DFT results

At the DFT (r2SCAN) level, InTaF3 (space group Cmm2) shows a volume of 18.8 Å³/atom.